Simulation summary

compound & space group & case & theory & remark & result \\
\hline
O vacancy in a stack of monoclinic HfO$_2$(010) sandwiched between TiN(001) electrodes & - & 4.4 Å from the electrode's outer plane at interface 2, in the monoclinic HfO2, at a site bonded to 4 Hf, 9.4×10¹³ per cm² & HSE06 & one site in one model; not checked against measurements & formation energy with the electron reservoir at the electrode Fermi level and O$_2$ molecules as the atomic reservoir 6.01 eV; E(O in the electrode on an inner N site, that N displaced towards or into the interface) − E(O at this site) 6.37 eV; reaction energy for O scavenging from this site by an existing N vacancy in the electrode (negative = exothermic) 2.00 eV; ΔE for O transfer from this site to the nearest interface (negative = exothermic) 0.21 eV \\
(Y,Ce):ZrO$_2$, tetragonal P42/nmc, 12.5% Y plus 6.25% Ce cation-site substitution with compensating vacancies on 3.12% of O sites & - & stress-free, one quasi-random Zr26Y4Ce2O62 cell & HSE06 & the same calculation in r2SCAN+rVV10 missed its lab check; the tetragonal cell is distorted, and is tetragonal only on average & orientationally averaged static dielectric constant, clamped cell 29.5; lowest principal static dielectric constant at constant strain 24.4; intermediate principal low-frequency dielectric constant at constant strain, ionic plus electronic 28.1; maximum principal value of the clamped static dielectric tensor (constant strain) 35.9 \\
monoclinic-phase HfO$_2$(001) capacitor with Ti$_3$AlC(001) electrodes & - & Al atom (bonded to 1 O at 1.88 Å, 1 N at 2.00 Å and 3 Ti at 2.81 to 2.98 Å; bonded to the added N; in the electrode's outer plane) at interstitial N (0.4 Å outside the electrode's outer plane) in a stack & PBEsol ΔSCF on r2SCAN geometries & atoms' shifts narrowly missed their lab check; one small model of the interface; the stack's own moments are left out; the frozen core made Al's shifts 12% off in test molecules & Al 2p BE shift vs. the mean BE inside the defect-free electrode 1.12 eV; initial-state term of the Al 2p XPS chemical shift, measured from the mean peak position within the electrode of the model without the defect 0.93 eV; Al 2p final-state shift vs. the mean peak position in the electrode interior in the absence of the defect 0.19 eV \\
B-Ta$_2$O$_5$ & - & Nb substituting for Ta & DD-RSH-CAM & this charge state isn't settled & nearest-neighbor Nb-O distance (charge state -2) 1.94 angstrom; off-center displacement of Nb (charge state -2) 0.09 angstrom \\
InP & - & complex of C substituting for P and a H interstitial defect, charge 0, C3v symmetry, atom: the defect's H, with 1 C as neighbours & r2SCAN & - & highest single-atom vibrational wavenumber with all other atoms frozen 2740 cm-1; ν̃_E (intermediate-stiffness axis, all other atoms fixed) 645 cm-1; Einstein wavenumber along the softest principal axis (all other atoms fixed) 644 cm-1 \\
amorphous Ga-Zn oxide (Ga:Zn = 1:2) & - & Zn atom (neighbours O at 1.92, 1.95, 2.04 and 2.10 Å; nearest metal Zn at 2.86 Å; 4.84 Å from the defect) at an O vacancy (charge +1; the missing O was bonded to 1 Ga and 2 Zn; nearest metals Zn at 1.6 Å, Ga at 1.8 Å, Zn at 2.4 Å, Ga at 3.2 Å and Zn at 3.4 Å) & r2SCAN & not checked against measurements; a learned potential made the glass; the isotropic part lacks core polarization; this form is never the stable one in HSE06 & A$_{iso}$(⁶⁷Zn) 4.2 MHz; principal ⁶⁷Zn hyperfine coupling constant of smallest magnitude 3.1 MHz; ⁶⁷Zn HFC tensor principal value of intermediate magnitude 3.8 MHz; principal ⁶⁷Zn hyperfine coupling constant of largest magnitude 5.8 MHz \\
CH3O adsorbed on Rh(111) precovered with 6.0 CO per nm² & - & 1.01 nm² cell & rev-vdW-DF2 & this method missed its lab check on clean surfaces & energy of formation from CH$_4$(g), H$_2$O(g) and H$_2$(g) 0.61 eV; E$_{ads}$ − E$_{ads}$(clean surface), positive if weaker -0.23 eV \\
Si & - & complex of an In substitutional and an O interstitial defect, charge +1, Cs symmetry, local vibrational mode: the highest of 2, an asymmetric Si-O-Si stretch & r2SCAN & the structure may be metastable in r2SCAN & isotopic shift in harmonic frequency when the defect's ¹⁶O is replaced by ¹⁸O -42.0 cm-1; ²⁸Si→³⁰Si isotope shift of the harmonic frequency for one Si atom 1.63 Å from the defect's O -5.7 cm-1 \\
*CH$_3$NH$_2$ → *CH$_3$ + *NH$_2$ on the Si-terminated (112) facet of tetragonal-phase MoSi$_2$ & - & - & harmonic transition-state theory on rev-vdW-DF2 & this method missed its lab check on barriers & log10(k$_1$/s⁻¹), forward step, T = 200 °C -3.7; log10(k$_1$/s⁻¹), forward step, T = 300 °C -0.8; log10(k$_1$/s⁻¹), forward step, T = 400 °C 1.3; 300 °C reverse rate constant per site at unit coverages, log10(k/s⁻¹) -12.9; reactive sticking coefficient at 300 °C (log10) -7.1 \\
2H-MoS$_2$ & P6$_3$/mmc, No. 194 & Fe substituting for Mo, with the pure elements as reservoirs & r2SCAN+rVV10 with HSE06 band edges & not checked against measurements & formation energy with the Fermi level at midgap 3.53 eV; most stable charge state with the Fermi level at midgap -1 e \\
a free-standing (110) film of 6 cation layers cut from tetragonal (P42/nmc) HfO2 & - & indexed on a 3.6 × 3.6 × 5.2 Å cell, with 2 × (O added as a peroxide) on each face per 26 Å² cell & HSE06 on r2SCAN+rVV10 geometries & not checked against measurements; the bare film was held to its symmetry & energy to add oxygen from O$_2$ to the adsorbate-free film as peroxide, per added atom (negative if downhill) 0.123 eV; ionization potential change ΔI compared with the bare slab (bulk valence band top to vacuum level, both faces averaged) 0.19 eV \\
Al on the Hf sublattice paired with a missing O atom at the 180° ferroelectric domain wall on (100) in polar orthorhombic (Pca2₁) Hf$_{0.5}$Zr$_{0.5}$O$_2$ & - & with the tetragonal pattern kept and the polar layers in register, cations ordered in planes that alternate along c, charge +1, defect at (0, 0, 0) and (0.25, -0.25, -0.25) of the non-polar parent's cell, 3-fold O site, one defect per 51 Å² of wall, wall moving with oxygen staying in its cation tetrahedron & HSE06 on r2SCAN+rVV10 geometries & not checked against measurements; the wall slides freely from some places; the fixed cell favours places midway through a step; depends on the cell's width; uncorrected for its images' field, which can attract the wall & largest overall uphill energy for the domain wall to get past the defect, easier of the two directions 0.623 eV; overall energy barrier for the domain wall to pass the defect, harder direction 1.169 eV \\
m-ZrO$_2$ & - & Gd substituting for Zr & HSE06 & this charge state isn't settled & nearest-neighbor Gd-O distance (charge state +1) 2.20 angstrom; off-center displacement of Gd (charge state +1) 0.18 angstrom; nearest-neighbor Gd-O distance (charge state -1) 2.21 angstrom; off-center displacement of Gd (charge state -1) 0.05 angstrom \\
elementary step MoO(C$_2$H$_4$)Cl$_2$* + * → MoOCl$_2$* + C$_2$H$_4$* on Mo(110) & - & - & harmonic transition-state theory on r2SCAN+rVV10//rev-vdW-DF2 & the same calculation in rev-vdW-DF2 missed its lab check on barriers; further bonds break past the saddle & log10(k$_1$/s⁻¹), forward step, T = 200 °C 5.6; log10(k$_1$/s⁻¹), forward step, T = 300 °C 7.0; log10(k$_1$/s⁻¹), forward step, T = 400 °C 7.9; 300 °C reverse rate constant per site at unit coverages, log10(k/s⁻¹) 5.6 \\
amorphous 5:1:6 indium-gallium-zinc oxide & - & O atom (bonded to 1 In, 1 Ga and 2 Zn; 3.28 Å from the defect) at interstitial H (charge -1; as H on metal; nearest metals Zn at 1.6 Å, Zn at 1.7 Å, In at 2.7 Å, In at 3.4 Å and Ga at 3.6 Å) & LAK on r2SCAN geometries & such values missed their lab check; a learned potential made the glass; usually not the lowest form at this charge; includes a lasting rearrangement of the glass & oxygen-17 quadrupolar coupling C_Q 3.53 MHz \\
amorphous Si$_3$N$_4$, surface groups: 4.3 NH$_2$/nm² + 4.3 NH/nm² & - & reaction [CHO2]* + MoCl5 → Cl* + [CHO2]MoCl4 at a full inhibitor layer of HCOOH (bound by HCOOH + NH2* → CHO2* + NH3; 4.3 per nm²), less one molecule per cell,, 1.16 nm² cell & rev-vdW-DF2//r2SCAN+rVV10 & not checked against measurements; an unconfirmed saddle; its edge-sharing tetrahedra may be unusually reactive; one patch of a glass that a learned potential made; the slab has a lower form & saddle-point energy relative to the isolated reactants 0.51 eV; activation barrier relative to the adsorbed state 1.64 eV \\
gaseous Si(OMe)3(StBu) & - & name: (tert-butanethiolato)trimethoxysilane & ωB97X-D3(BJ) & - & Hirshfeld atomic charge of Si 0.47 e; net Hirshfeld charge per methoxo group -0.14 e; Hirshfeld charge on the tert-butanethiolato ligand -0.06 e \\
alpha-cristobalite SiO$_2$ (101) surface, single silanol coverage 4.9 /nm² & - & reaction O-SiH2(NEt2)* + N2O → O-SiH(NEt2)(OH)* + N2 (oxidant's insertion; following O-H* + SiH2(NEt2)2 → O-SiH2(NEt2)* + HNEt2; the grafted Si is bonded to one O of the surface), 1.63 nm² cell & r2SCAN+rVV10 & - & d(Si–O) at the TS (bond formed) 1.90 angstrom; d(H–O) at the TS (bond formed) 1.71 angstrom; R(Si-H) in the transition-state geometry, bond broken 1.55 angstrom; R(O-N) in the transition-state geometry, bond broken 1.48 angstrom; lower bound on the magnitude of the imaginary frequency at the transition state 891 cm-1 \\
isolated neutral Cu–As diatomic system & - & lowest electronic state found, spin-unrestricted & scalar-relativistic r2SCAN & - & ⟨S²⟩ at 0.25 Å 0.00; ⟨S²⟩ at 0.3 Å 0.00; ⟨S²⟩ at 0.35 Å 2.00; ⟨S²⟩ at 0.4 Å 2.00; ⟨S²⟩ at 0.45 Å 6.00; ⟨S²⟩ at 0.5 Å 0.00 \\
organosilicate glass (SiCOH) in porous form (methyl:Si = 2:3, cell formula Si$_{27}$C$_{18}$O$_{45}$H$_{54}$) & - & reaction Si-CH3 + HCl → Si-Cl + CH4 of one molecule with one Si-CH3 bond, at one 1.83 Å bond picked as typical, with the attacked Si bonded to 3 O and 1 C, and the leaving C to 3 H and 1 Si at angles of 110°, 110° and 112° to the bond & PBE0-D3(BJ) on r2SCAN+rVV10 geometries & the same calculation in r2SCAN+rVV10 missed its lab check on reaction energies; the glass is a bond-switching model & reaction energy E$_{rxn}$ (w.r.t. the isolated molecule and bare glass, by-product outgassed, negative if downhill) -0.96 eV \\
rutile-structured TiO$_2$ with Ti-site co-substitution of 1 Al and 1 Ta per 8-f.u. supercell & - & lowest arrangement found, (101) film clamped to the lattice of RuO2, space group P1, the ideal rutile cell's axes, single domain at 0 K and fixed strain & LDA & the same calculation in r2SCAN+rVV10 missed its lab check; for one orientation of the dopants; r2SCAN+rVV10 missed a lab check of how strain shifts anatase's soft mode; undoped rutile TiO2 comes out much too soft & change in out-of-plane polarization from 0 to 1 MV/cm, for the softer sign of the field 9.47 μC/cm2; volumetric energy storage density (ESD) at 1 MV/cm across the film thickness in the softer bias polarity 4.82 J/cm³ \\
Mo(NH)I$_2$(a) + H(a) → Mo(NH)I(a) + HI(a) step on a β-Mo$_2$N(001) slab with both Mo and N in the terminating layer & - & - & RPBE//rev-vdW-DF2 & this method puts whole depositions too far uphill; the program warned about an electronic state & ΔE$_r$ (each adsorbed species calculated separately) 1.65 eV \\
4H-SiC & P63mc & F on C's site next to P on C's site, in its lowest form at each charge & HSE06 & not checked against measurements & lowest principal elastic dipole moment at charge +1 and E$_F$ = E$_v$ (positive sign: defect expands the lattice) 6.4 eV; middle eigenvalue of the elastic dipole tensor, charge state +1, E$_F$ at the valence band maximum (positive for lattice expansion) 26.4 eV; maximum eigenvalue of the elastic dipole tensor P$_{ij}$ for q = +1 and E$_F$ = E$_{VBM}$ (positive = expansive) 39.0 eV \\
HfO$_2$ in the monoclinic P21/c phase, V substituting on 12.5% of cation sites and N on 6.25% of anion sites & - & stress-free, one quasi-random Hf28V4O60N4 cell & LDA & not checked against measurements & shortest pseudocubic lattice parameter 5.014 angstrom; median of the three pseudocubic lattice parameters 5.107 angstrom; length of the longest pseudocubic cell edge 5.201 angstrom \\